Within optB88-vdW, Cd₃Zn₂STe₄ [#8] is found to have a volume of 31.6 Å³/atom.